Calculated properties

compound  symmetry  functional  ΔH$_f$ [eV/atom]
cubic BaPbSr  F$\bar{4}$3m  r2SCAN meta-GGA  -0.69